Calculated properties

At the PBE+D3(BJ) level, In5GaTe2Se4 (P3m1, no. 156) (uniaxially strained by +0.5% along [11-20]) shows a ⟨ε⊥⟩ of -0.139 %. At the GGA-PBEsol level, Sn3S2Se (P-3m1, no. 164) (uniaxially strained by +0.5% along [11-20]) shows a ⟨ε⊥⟩ of -0.167 %. According to GGA-PBEsol, Sc3AlN4 (R-3m) (-2.4% uniaxial strain along [0001]) has a ⟨ε⊥⟩ of 0.461 %. According to PBE+D3(BJ), MoW3Te8 (Pm, no. 6) (uniaxially strained by -3.6% along [100]) (remark: doubtful: the cells may differ in a second way, such as a distortion that only some of them made, so their differences needn't come from the stated change) has a ⟨ε⊥⟩ of 1.542 %. According to GGA-PBEsol, CuCrS2 (R-3m, no. 166) (uniaxially strained by -2% along [0001]) has a ⟨ε⊥⟩ of 1.025 %. At the GGA-PBE level, Ti3SeS2 (P-6m2, no. 187) (uniaxially strained by +0.5% along [0001]) shows a ⟨ε⊥⟩ of -0.143 %. At the GGA-PBE level, Mn2AuZn (P4/mmm, no. 123) (uniaxially strained by +0.75% along [110]) (remark: not the ground state) shows a ⟨ε⊥⟩ of -0.232 %. At the r²SCAN level, NiAs-type SnCu (P63/mmc) (-0.5% uniaxial strain along [0001]) shows a ⟨ε⊥⟩ of 0.113 %. According to GGA-PBE, Al4P2AsSb (P-42m, no. 111) (uniaxially strained by -2.4% along [110]) has a ⟨ε⊥⟩ of 0.583 %. At the r²SCAN level, calcite-type SrCO3 (uniaxially strained by +1.5% along [1-100]) shows a ⟨ε⊥⟩ of -0.657 %. According to GGA-PBEsol, LiInO2 (R-3m, no. 166) (uniaxially strained by +0.75% along [0001]) has a ⟨ε⊥⟩ of -0.095 %. According to rev-vdW-DF2, hexagonal Ge2Sb2Te5 (uniaxially strained by -2% along [11-20]) has a ⟨ε⊥⟩ of 0.600 %. According to GGA-PBEsol, BaSrHf2O6 (P4/mmm, no. 123) (uniaxially strained by +2.4% along [001]) has a ⟨ε⊥⟩ of -0.420 %. At the GGA-PBE level, LuAuGe (P6_3mc, no. 186) (uniaxially strained by -0.75% along [11-20]) shows a ⟨ε⊥⟩ of 0.288 %. According to GGA-PBEsol, Ta3WC4 (R-3m, no. 166) (uniaxially strained by +1% along [0001]) has a ⟨ε⊥⟩ of -0.285 %. At the GGA-PBE level, Ni3Cu2Al5 (P4/mmm, no. 123) (uniaxially strained by -1.5% along [110]) shows a ⟨ε⊥⟩ of 0.501 %.